cubic MgTi2O4, +3% (110) biaxial strain by PET-OMat-S (machine-learned potential) -> strain energy Es 14.45 meV/atom, average of the two in-plane principal stresses (tension taken as positive) 6.983 GPa
Pt3CuAl2 (space group #156) by DFT-r2SCAN -> bulk elastic modulus 177 GPa
V2Mn3Al (space group #65), under uniaxial strain of +1.6% in the [100] direction by DFT-r2SCAN (remark: doubtful; without LO-TO splitting) -> highest Γ-point phonon frequency 346 1/cm
sulvanite-type Cu3VTe4 by RS-DDH -> calculated energy band gap 1.2 eV
ZrTaC2 (space group P-3m1) by DFT-HSE06 -> volume 12 Å³/atom
Ga3AlO6 (space group #148) by DFT-PBEsol -> volume 10 Å³/atom
Hg4TeSe3 (space group #215) by DFT-PBEsol -> density 8.013 g/cc, average nearest-neighbor distance 2.685 Å, length of lattice vector a 6.230 Å, average distance d_avg from Te to the 4 nearest atoms 2.780 Å, average distance d_avg from Se to the 4 nearest atoms 2.671 Å
Pt7Cu (space group #225) by optB86b-vdW -> E_f -0.1 eV per atom
Cd6Zn2SSe7 (space group #156), +3% (0001) biaxial strain by HISS -> volume 28 Å³/atom
SrTiNiAs2 (space group #119) by DFT (LDA) -> D(E) averaged from about 0.2 eV below to about 0.2 eV above EF 0.240 states/eV per atom
BSi2P (space group #122), at p = 6 GPa by DFT-r2SCAN -> volume 15 Å³/atom
BiInS3 (space group #36) by PET-OMat-S+D3(BJ) (machine-learned potential) -> E_f -0.5 eV per atom